Formula, Symmetry, Case, Theory, Remark, Nitrogen-14 hyperfine interaction tensor eigenvalue closest to zero [MHz], Intermediate-magnitude principal value of the ¹⁴N hyperfine tensor [MHz], Principal ¹⁴N hyperfine coupling constant of largest magnitude [MHz], Core spin-polarisation contribution to the ¹⁴N Fermi contact term [MHz]
beta-Si3N4, P63/m, "vacancy of N, charge +2, spin 1/2, on the N site with 3 Si at a mean 1.73 Å, about Cs symmetry, nucleus: N with 3 Si at 1.68 to 1.76 Å, 4.71 Å from the atom with the most spin", hybrid DFT (HSE06), this charge is never the stable one, 9.86, 10.0, 16.1, -1.79
wurtzite GaN, P63mc, "N on Ga's site, charge +3, spin 1/2, about Cs symmetry, nucleus: N with 3 N at 1.30 to 1.39 Å, part of the defect, 2.92 Å from the atom with the most spin", hybrid DFT (HSE06), -, 0.99, 0.99, 2.72, -0.32
sinoite (disilicon dinitride oxide), -, "H_i–N_O pair, charge -1, spin 1/2, about Cs symmetry, nucleus: N with 3 Si at 1.71 to 1.76 Å, 1.76 Å from the atom with the most spin, mean of 2 alike", hybrid DFT (HSE06), this charge is never the stable one, 29.9, 30.1, 32.7, -0.10
wurtzite aluminum nitride, P6_3mc, "v_N center, charge +2, spin 1/2, about C3v symmetry, nucleus: N with 4 Al at 1.84 to 1.91 Å, 1.84 Å from the atom with the most spin, mean of 3 alike", hybrid DFT (HSE06), -, 3.54, 3.61, 8.61, -1.50